{"formula": "orthorhombic NaCa2Ga4", "sg": "Immm, #71", "case": "-0.75% biaxial strain in the (100) plane", "xc": "GGA-PBEsol", "remark": "doubtful", "energy relative to the unstrained cell [meV/atom]": 0.780}